Computed values

crystal  functional  remark  formation energy (against H2O(g), CH4(g), HF(g) and H2(g)) [eV]
adsorbed CF2C(O)CC(CF3)O on Rh(100)  RPBE//rev-vdW-DF2  the same calculation in rev-vdW-DF2 missed its lab check  11.51